Calculated properties

rhombohedral Ba2MgAlBO6 [R3m, No. 160] by PBEsol → low-frequency dielectric constant 27.1
orthorhombic W3VCN [Imm2, No. 44] by r2SCAN → mass per unit volume 14.80 g/cc, mean nearest-neighbor separation 2.071 Å, lattice parameter a 4.216 Å, b 4.250 Å, unit cell dimension c 7.869 Å, mean distance d_avg of the 3 nearest atoms from the W site 2.113 Å
rhombohedral Ni6In5Sn [R32, No. 155], +2.25% shear strain between [0001] and [1-100] by HSE03 → D(E) averaged from about 0.4 eV below to about 0.4 eV above EF 0.374 states/eV per atom, E(ε) − E(0) 1.293 meV per atom, τ_shear 1.095 GPa
monoclinic PtTeSe4 [C2/m, No. 12] by r2SCAN+rVV10 (remark: without LO-TO splitting) → highest phonon wavenumber at q = 0 (without LO–TO splitting) 223 cm⁻¹